Computed values

- La5CoAl2 (space group Pbam): r2SCAN meta-GGA formation energy -0.20 eV per atom
- epsilon-FeO(OH): r2SCAN+U formation energy -1.48 eV per atom; vs observed: Fe2O3(H2O) (phase not stated): formation enthalpy = -267.2 kcal/mol (298 K)
- Y3Co4Al12 (space group P6_3/mmc): r2SCAN meta-GGA formation energy -0.55 eV per atom
- V4GaPN2 (space group P-6m2): r2SCAN meta-GGA formation energy -0.93 eV per atom
- TiCo4Cu (space group F-43m): r2SCAN meta-GGA formation energy -0.06 eV per atom
- Ni6Zn2C (space group Fm-3m): r2SCAN meta-GGA formation energy -0.17 eV per atom
- Hf2WMn3 (space group R-3m): r2SCAN meta-GGA formation energy -0.12 eV per atom
- CaAgScTe3 (space group Cmcm): r2SCAN+rVV10 formation energy -1.20 eV per atom
- Li2WCl6 (space group R-3): r2SCAN+U+rVV10 formation energy -1.50 eV per atom
- HfFeAl (space group Amm2): r2SCAN meta-GGA formation energy -0.39 eV per atom
- Ca3Cu2O4F2 (space group I4/mmm): r2SCAN+U formation energy -2.59 eV per atom
- Ag2Pb2US6 (space group C2/m): r2SCAN+rVV10 formation energy -0.75 eV per atom
- Sr3Cu2In9 (space group Immm): r2SCAN meta-GGA formation energy -0.37 eV per atom
- KHg2AuBr8 (space group P-1): r2SCAN+rVV10 formation energy -0.63 eV per atom
- Tl3Nd2TbTe6 (space group C2/m): r2SCAN+rVV10 formation energy -1.25 eV per atom
- Mg3MnAu6 (space group P2_1/m): r2SCAN meta-GGA formation energy -0.46 eV per atom